- Si–Ge bond cleavage in SiF3-Ge(GeH3)3 (a cluster model of SiGe) by F⁻ in aqueous solution, extra explicit waters: 3, etchant: 1 M, mechanism: associative: PBE0-D3(BJ)/SMD//B3LYP-D4 (remark: this method missed its lab check) ΔG_INT4 relative to infinitely separated reactants (bond cleaved, new group on the centre), 25 °C -0.5 kJ/mol, Gibbs free energy of TS5 (H transfer) relative to the separated reactants at 25 °C 0.2 kJ/mol, relative Gibbs energy of the post-reaction complex (25 °C, separated reactants as zero) -86.4 kJ/mol
- Si0.5Ge0.5(100)-(2×1) fully H-terminated on the dimers, with 4.9 Cl per nm² on former H sites, recoil ejection of GeCl from the surface, Ge at z_top − 2.06 Å (z_top = highest atom), GeCl kicked as one unit along the outward normal, bonded to the surface via 2 Ge-Ge and 1 Ge-Si, A = 1.22 nm², T = 0 K: r2SCAN+rVV10 on r2SCAN geometries (remark: not checked against measurements) energy cost of removing a neutral GeCl group with both fragment and surface held rigid 5.36 eV